Simulation summary

formula & space group & case & method & remark & result \\
\hline
orthorhombic SrCa$_3$GeSi(120) & #31 & - & the study of adsorption in HSE06+D4 (starting from r²SCAN's structures) & at this coverage & HSE06-D4 E$_{ad}$ of O -2.30 eV \\
tetragonal Ta$_2$Ru$_3$Hg$_2$(001) & #139 & - & the study of adsorption in HSE06+D4 (starting from r²SCAN's structures) & - & HSE06-D4 E$_{ad}$ of O 2.34 eV \\
Sc2NiAs & Pmmn & (001) surface & the study of adsorption in HSE06+D4 (starting from r²SCAN's structures) & on one of two sides that nearly tie & HSE06-D4 E$_{ad}$ of O 0.24 eV \\
hexagonal CaLa$_2$Ga$_6$(11-21) & #191 & - & the study of adsorption in HSE06+D4 (starting from r²SCAN's structures) & - & HSE06-D4 E$_{ad}$ of O -1.71 eV \\
ZnAl4 & R-3m & (0001) surface & the study of adsorption in HSE06+D4 (starting from r²SCAN's structures) & - & HSE06-D4 E$_{ad}$ of O 0.26 eV \\
TlIn7P8 & F-43m & (110) surface & the study of adsorption in HSE06+D4 (starting from r²SCAN+rVV10's structures) & on one of two sides that nearly tie & HSE06-D4 E$_{ad}$ of O 0.89 eV; HSE06+D4 adsorption energy difference (O minus S) 1.23 eV \\
rhombohedral Ti$_3$Au$_2$C$_2$(0001) & #166 & - & the study of adsorption in HSE06+D4 (starting from r²SCAN's structures) & - & HSE06-D4 E$_{ad}$ of O 2.89 eV \\
hexagonal Sc$_2$Ta$_3$Hg$_2$C$_4$(0001) & #194 & - & the study of adsorption in HSE06+D4 (starting from r²SCAN's structures) & - & HSE06-D4 E$_{ad}$ of O 1.77 eV \\
V$_4$AlC$_3$ MAX phase(10-10) & #194 & - & the study of adsorption in HSE06+D4 (starting from r²SCAN's structures) & - & HSE06-D4 E$_{ad}$ of O -1.88 eV \\
rhombohedral HgAl$_4$(0001) & #166 & - & the study of adsorption in HSE06+D4 (starting from r²SCAN's structures) & - & HSE06-D4 E$_{ad}$ of O 2.98 eV \\
Ba2AuBi & Fm-3m & (111) surface & the study of adsorption in HSE06+D4 (starting from r²SCAN+rVV10's structures) & - & HSE06-D4 E$_{ad}$ of O 0.41 eV; HSE06-D4 E$_{ad}$ of S -1.80 eV; HSE06+D4 adsorption energy difference (O minus S) 2.21 eV \\
orthorhombic YSn$_2$Ge(010) & #63 & - & the study of adsorption in HSE06+D4 (starting from r²SCAN's structures) & - & HSE06-D4 E$_{ad}$ of O 0.74 eV \\
orthorhombic Sc$_2$SiSb(010) & #63 & - & the study of adsorption in HSE06+D4 (starting from r²SCAN's structures) & - & HSE06-D4 E$_{ad}$ of O -0.10 eV \\
monoclinic Nb$_3$Ag(001) & #12 & - & the study of adsorption in HSE06+D4 (starting from r²SCAN's structures) & on one of two sides that nearly tie & HSE06-D4 E$_{ad}$ of O 2.08 eV \\
rhombohedral InAl$_4$(001) & #166 & - & the study of adsorption in HSE06+D4 (starting from r²SCAN's structures) & - & HSE06-D4 E$_{ad}$ of O 0.70 eV \\